Calculated properties

compound & system & method & remark & initial-state In 1s core-level shift (CLS) from the mean In binding energy in the defect-free film [eV] & initial-state indium 1s core-electron binding energy minus that of the same atom without the defect [eV] \\
\hline
underdense amorphous InGaZnO4 of density 5.53 g/cm³ & In atom (bonded to 5 O; 3.38 Å from the defect) at an O vacancy holding two H (charge 0; as two H on metals; the missing O was bonded to 1 In and 2 Ga; nearest metals Ga at 1.6 Å, In at 2.2 Å, Ga at 2.5 Å, Zn at 2.9 Å and Ga at 3.6 Å) & r²SCAN & not checked against measurements; a learned potential made the glass; with the core hole its sign may differ & -0.52 & -0.26 \\